{"formula": "adsorbate-free Mo(110)", "case": "gain peak (mostly the C-H stretch of CH3 bonded to Al and Mo) in the infrared difference spectrum (after less before, reacting groups only, field normal to the surface, 20 cm-1 line width) of the step AlMe3 → AlMe2* + Me*, cell area 1.1 nm²", "xc": "r²SCAN+rVV10", "remark": "not checked against measurements; the product may have lower forms", "infrared intensity gained (per cell, as that of one line of the same height) [km/mol]": 1.7}